Simulation summary

Formula & Symmetry & System & Method & Remark & Result & experiment \\
\hline
delta′-NbN & P63/mmc & - & DFT (PBE) & - & formation energy from the elements -1.15 eV per atom & NbN (phase not stated): formation enthalpy = -237.42 kJ/mol (298 K) \\
alpha-NaFeO2-type potassium bismuth sulfide & - & (11-20) slab, 10.2-Å-thick slab & LAK & - & EA 2.95 eV & - \\
Li2MgPb & P6_3/mmc & - & r2SCAN+D3(BJ) & doubtful: it includes the strain energy of another functional's geometry & formation energy from the elements -0.33 eV per atom & - \\
Ba2FeTaO6 & P4/mmm & - & DFT (PBE) & - & elastic stiffness c33 162.3 GPa; elastic stiffness c44 87.86 GPa; isotropic Poisson ratio (VRH) 0.242 & - \\
Hf3ZrW2N6 & R3 & - & r2SCAN meta-GGA & - & theoretical density 13.18 g/cm3; mean nearest-neighbour (NN) spacing 2.230 Å; cell length a 5.192 Å; unit cell dimension c 17.46 Å; average distance from W to its 6 nearest neighbors 2.223 Å & - \\
GaAlNP & P3m1 & (11-20) slab, 3.5-Å-thick slab & DFT (PBE) & - & ionization energy 5.52 eV & - \\
Ga4AlAs5 & I-4 & - & DFT (PBEsol) & - & cell length a 8.995 Å; unit cell dimension c 5.689 Å; theoretical density 4.909 g/cm3; mean nearest-neighbour (NN) spacing 2.462 Å; separation of the closest pair of atoms 2.459 Å & - \\
AuCu3O2 & R-3m & (0001) surface, 11.6 Å film & PET-OMat-S (machine-learned potential) & - & surface energy per unit area 0.48 J/m2 & - \\
Li3Mo2AlO6 & C2/m & - & DFT (PBE) & - & mean density of states in a window of roughly ±0.4 eV centred on E_F 0.077 states/eV per atom & - \\
HfZr & P-6m2 & - & DFT (PBE) & doubtful: it includes the strain energy of another functional's geometry & formation energy from the elements 0.01 eV per atom & - \\
ScGe2SbSe5 & P3m1 & free-standing 2D crystal, layer number N = 1 & DFT-LDA & - & cleaving energy 0.39 J/m2 & - \\
WMoS2Te2 & Cm & - & rVV10 & - & calculated maximum bandgap in the neighbourhood of the Fermi energy 0.650 eV; calculated E_gap (HOMO-LUMO) 0.650 eV & - \\